Q: What does r²SCAN+rVV10//rev-vdW-DF2 give for C2H4 adsorbed on Si-terminated HfSi(210) (axes b < c < a) (remark: the same calculation in rev-vdW-DF2 missed its lab check on binding energies)?
A: The harmonic free energy of adsorption at 10 Pa (200 °C) is 0.23 eV, the harmonic free energy of adsorption at 10 Pa (300 °C) is 0.44 eV and the harmonic free energy of adsorption at 10 Pa (400 °C) is 0.66 eV.

Task: estimate the HSE06 result for an O vacancy with 2 N in place of 2 O beside it near the interface of amorphous HfO2 on amorphous In3GaZn2O8 (0.1 Å into the amorphous HfO2 from interface 1) (remark: one site in one model; a metastable level; the glass itself may hold the carrier; involves a charge at which two N have bonded as N2 or its anion; the defect moves or rebonds away from this site; an unsure charge correction; this method missed its lab check).
Answer: transition level above valence band of amorphous In3GaZn2O8 (+5/+4) 1.69 eV

Q: What does r²SCAN+rVV10 give for the band of the Si-O stretch of OH bonded to Si (mixed with the motion of the slab's own bonds; bend of OH bonded to Si; 7 modes per cell) at the reacting site after the step Sn-O-H* + HfCl4 → Sn-O-HfCl3* + HCl (earlier: SnCl4 binds at O-H and loses Cl as HCl, then H2O replaces the grafted group's Cl with OH, releasing HCl (three times)) on α-cristobalite SiO2(101) with 4.9 single silanols per nm² (1.6 nm² cell) (remark: such values missed their lab check in r2SCAN+rVV10; the product may have lower forms)?
A: The harmonic wavenumber of the band's lowest mode is 935 cm-1, the harmonic wavenumber of the band's highest mode is 1004 cm-1, the harmonic wavenumber (as seen by a field normal to the surface) is 958 cm-1 and the harmonic wavenumber (as seen by a field parallel to the surface) is 953 cm-1.

Q: What does HSE06 ΔSCF on r²SCAN+rVV10 geometries give for an N atom (in C2H10N3Si; bonded to H, N and Si) of the adsorbed product of the step N-SiH(NMe2)2* + N2H4 → N-SiH(NMe2)(NHNH2)* + HNMe2 (earlier: SiH(NMe2)3 binds at N-H and loses NMe2 as HNMe2) on NH2- and NH-covered beta-phase Si3N4(0001) (6.0 and 6.0 per nm², respectively) (coverage 0.67 per nm²) (remark: its lab check passed, but had no case like this; the product may have lower forms)?
A: The core-level N 1s binding energy (from the vacuum level of the adsorbate-free surface, calibrated to one measured line) is 403.22 eV and the core-level N 1s binding-energy shift (relative to the substrate's own line) is 2.79 eV.

Task: estimate the LDA result for a (100)-oriented anatase TiO2/ZrO2 superlattice (2 and 2 cation planes in turn, stress-free, space group Pc, the ideal anatase cell's axes) (remark: the same calculation in r2SCAN+rVV10 missed its lab check; its symmetry isn't settled).
Answer: soft-mode frequency along a 257 cm-1, soft-mode frequency along b 77 cm-1, soft-mode frequency along c 273 cm-1, soft-mode share of the ionic permittivity along a 0.40, soft-mode share of the ionic permittivity along b 0.29 and soft-mode share of the ionic permittivity along c 0.45

Q: What does HSE06 on r²SCAN geometries give for an O atom (bonded to 1 Ga and 2 Zn; 2.83 Å from the defect) at interstitial H (charge -1; as a hydroxyl; nearest metals Zn at 2.4 Å, Ga at 2.5 Å, Zn at 2.6 Å, Ga at 2.6 Å and In at 3.1 Å) in a-In–Ga–Zn–O with cation ratio In:Ga:Zn = 1:4:1 (remark: such values missed their lab check; a learned potential made the glass; metals trap two of the electrons, and in HSE06 such forms are almost never as stable as charge +1; includes a lasting rearrangement of the glass; the sign means little, as η is near 1)?
A: The quadrupole coupling C_Q of ¹⁷O is -4.97 MHz.

Q: What does optB88-vdW//rev-vdW-DF2 give for the decomposition of Al(C2H5)3* to Al(C2H5)2* + C2H5* on Al-terminated Al3Ti(110) with an overlayer of 17.1 Al atoms nm⁻² (1.4 nm² cell) (remark: the same calculation in rev-vdW-DF2 missed its lab check on clean surfaces' barriers; the surface itself rearranges)?
A: The activation barrier from the adsorbed reactant is 0.10 eV and the energy of the transition state relative to the gas-phase reactant is -0.96 eV.

Q: What does HISS give for an iron dopant on a boron site in BN (F-43m) (net spin 5 μB at charge 0 and 4 μB at charge -1) (remark: such values missed their lab check)?
A: The vertical emission energy if radiative (electron capture at charge 0) is 2.77 eV, the vertical photoionization energy (electron release from charge -1) is 3.63 eV, the vertical emission energy if radiative (hole capture at charge -1) is 3.02 eV and the vertical photoionization energy (hole release from charge 0) is 3.88 eV.

Q: What does PBEsol give for the band of the symmetric C-H stretch of CH3 bonded to O (one mode per cell) at the reacting site after the step MeOH → OMe* + H* (MeOH dissociates at a bond to H) on Ru(0001) with hcp-site O at one-quarter-monolayer coverage in a (2×2) arrangement (1.0 nm² cell) (remark: the product may have lower forms)?
A: The mean length of the stretching bonds is 1.103 Å.

Task: estimate the ωB97M-V/SMD//B3LYP-D4 result for HF2⁻-mediated Ge–Si bond scission in the SiGe model cluster Ge(SiH3)(OH)2-SiH3 in water (6 further explicit waters, etchant at 1 mol/L, associative path) (remark: this method missed its lab check).
Answer: electronic energy of the reactant complex relative to the separated reactants -41.2 kJ/mol, electronic energy of the first intermediate relative to the separated reactants (adduct) -21.9 kJ/mol, electronic energy of the second transition state relative to the separated reactants (Ge-Si breaks) 82.3 kJ/mol, electronic energy of the second intermediate relative to the separated reactants (with the bond broken and a new group on the center) 79.8 kJ/mol, electronic energy of the third transition state relative to the separated reactants (2 H transfers) 93.6 kJ/mol and electronic energy of the product complex relative to the separated reactants -62.6 kJ/mol

Q: What does r2SCAN give for an O atom (bonded to 2 In and 1 Zn; 3.33 Å from the defect) at interstitial H (charge -1; as a hydroxyl; nearest metals Zn at 2.5 Å, Zn at 2.6 Å, Zn at 2.7 Å, Zn at 2.8 Å and Zn at 2.9 Å) in amorphous indium zinc oxide with an atomic In:Zn ratio of 1:2 (remark: not checked against measurements; a learned potential made the glass; it may ionize in a larger cell; metals trap two of the electrons, and in HSE06 such forms are almost never as stable as charge +1; includes a lasting rearrangement of the glass; without the cell's charged background, about 0.2 eV higher per unit of positive charge; with the core hole its sign may differ)?
A: The initial-state O 1s binding-energy shift (relative to its element's mean in the defect-free film) is -0.41 eV and the initial-state O 1s binding-energy shift (relative to the same atom without the defect) is -0.25 eV.

Task: estimate the r2SCAN result for C on Si's site with added H near the SiO2/4H-SiC(11-20) interface (0.9 Å into the 4H-SiC from interface 1) (remark: one site in one model; this method missed its lab check).
Answer: C-H bond length (charge state +1) 1.090 Å, harmonic C-H stretch wavenumber (charge state +1) 3076 cm-1, anharmonic C-H stretch wavenumber (charge state +1) 2942 cm-1, harmonic C-D stretch wavenumber (charge state +1) 2258 cm-1 and anharmonic C-D stretch wavenumber (charge state +1) 2186 cm-1

Q: What does TASK on r²SCAN geometries give for I-substituted In2O3 (Ia-3, 4.17% of the O sublattice, dopant concentration 1.9×10²¹ cm⁻³) (periodic array of neutral dopants, at the undoped r2SCAN lattice, no spin-orbit coupling) (remark: not checked against measurements)?
A: The Fermi level above the conduction band edge is 1.581 eV.

Task: estimate the harmonic transition-state theory on r²SCAN+rVV10//rev-vdW-DF2 result for SiHN(CH3)2* → N(CH3)2* + SiH* on Si/Ti-terminated Ti5Si3(0001) (remark: the same calculation in rev-vdW-DF2 missed its lab check on barriers; run without spin, with rev-vdW-DF2's change with spin added; the program warned about an electronic state).
Answer: log10 of the forward rate constant in s⁻¹ (200 °C) 2.1, log10 of the forward rate constant in s⁻¹ (300 °C) 4.2, log10 of the forward rate constant in s⁻¹ (400 °C) 5.6 and log10 of the backward rate constant in s⁻¹ (300 °C, per site at unit coverages) 3.1

Task: estimate the PBEsol on r²SCAN geometries result for In_Ti substitutional defect in amorphous TiB2 (mean over sites) (remark: not checked against measurements; a learned potential made the glass).
Answer: substitution energy (against bulk In and bulk Ti) 3.82 eV

Task: estimate the G0W0@ωB97X-D3(BJ)//ωB97X-D3(BJ) result for gaseous Zn(NEtMe)2 (name: bis(ethylmethylamido)zinc) (remark: not checked against measurements).
Answer: binding energy of occupied level 14 (counted from the highest, with levels of like energy grouped) 16.6 eV, binding energy of occupied level 15 (counted from the highest, with levels of like energy grouped) 16.7 eV, binding energy of occupied level 16 (counted from the highest, with levels of like energy grouped) 19.2 eV, binding energy of occupied level 17 (counted from the highest, with levels of like energy grouped) 19.6 eV, binding energy of occupied level 18 (counted from the highest, with levels of like energy grouped) 21.2 eV and binding energy of occupied level 19 (counted from the highest, with levels of like energy grouped) 23.9 eV